When C replacing Al (C_Al) in α-aluminium oxide (net spin 0 μB at charge +1 and 1 μB at charge 0) is calculated with HISS (remark: such values missed their lab check), the emission width at 0 K (electron capture at charge +1) is 0.83 eV and the emission width at 0 K (hole capture at charge 0) is 1.03 eV. We ran HSE06 hybrid DFT on a complex of substitutional Au and Mn in an interstitial position (Au_Si–Mn_i) in elemental silicon (net spin 4 μB at charge 0 and 5 μB at charge -1) (remark: such values missed their lab check) and found that its emission width at 0 K (electron capture at charge 0) is 0.10 eV and its emission width at 0 K (hole capture at charge -1) is 0.10 eV. We ran DD-r2SCAN on a complex of a vacant Si site and O in an interstitial position (Va_Si–O_i) in 4H-carborundum (on the quasi-cubic site of Si, net spin 1 μB at charge -1 and 0 μB at charge -2, in a metastable form at charge -1) (remark: the same atoms are lower as another defect; such values missed their lab check) and found that its emission width at 0 K (hole capture at charge -2) is 0.42 eV.